First-principles data

LDA predicts that Br substituting for Se in BiSb3SeTe5 in R3m, no. 160 (1 out of 4) has a theoretical energy gap between occupied and unoccupied states of 0.000 eV.
AM05 gives the (010) surface of Ga3As2Sb in Imm2 (6.3 Å film) an electron affinity of 4.44 eV.
PET-OMat-S (machine-learned potential) gives hexagonal BaVSe3 an E_form of -1.21 eV per atom.
AM05 gives YLuO3 (11-20) in P63/mmc, no. 194 (film 3.6 angstroms in thickness) (remark: doubtful: it includes the strain energy of another functional's geometry) a surface energy per unit area of 1.05 J/m2.
PBEsol gives Pt3ZnS4O2 in Amm2, no. 38 a D(E) averaged from about 0.4 eV below to about 0.4 eV above EF of 0.178 states/eV per atom.
HSE03 gives LiCuHBr (11-20) in R3m, no. 160 (film 7.5 angstroms in thickness) a theoretical direct band gap of 3.659 eV.
PBE predicts that ordered Ge0.5Si0.5O2 (001) in P21, no. 4 (film 14.3 angstroms in thickness) has an electron affinity of 5.46 eV.
rev-vdW-DF2 predicts that the (001) surface of rock-salt LaSb in Fm-3m (13.1 Å film) has a theoretical band gap of 0.00 eV. Experiment gives bulk LaSb (NaCl type, Fm-3m) a band gap of 0 eV (a metal, no gap).
PBE gives MgZr2TiBi2 in Immm, no. 71 a cell volume per atom of 23.1 Å3/atom.
PET-OMat-S (machine-learned potential) predicts that CoAgSn2 (100) in Pmn21, no. 31 (film 3.9 angstroms in thickness) has a surface energy per unit area of 0.57 J/m2.
PBE predicts that a neutral Ti-site vacancy (site 2 of 2) in Hf2Ti2NbN5 in Cm, no. 8 (30-atom simulation cell) has a D(E) averaged from about 0.4 eV below to about 0.4 eV above EF of 0.327 states/eV per atom.
RPBE predicts that Mg5Ge in R32, no. 155 (remark: doubtful) has a D(E) averaged from about 0.4 eV below to about 0.4 eV above EF of 0.457 states/eV per atom.
r2SCAN gives copper germanium selenide (010) in Cc, no. 9 (film 6.0 angstroms in thickness) a surface energy per unit area of 0.37 J/m2.
MACE-MPA-0 (machine-learned potential) gives K2Pb2Si2O7 in P-3, no. 147 a bulk modulus B0 of 41 GPa.
RPBE gives rutile vanadium(IV) oxide (001) (film 5.7 angstroms in thickness) a work function φ of 4.76 eV. In experiments on VO2 (P21/c), the work function is 4.81 eV.
TASK predicts that Co3Cl5Br in Cm, no. 8 has a total magnetic moment per atom of 1.00 μ_B/atom.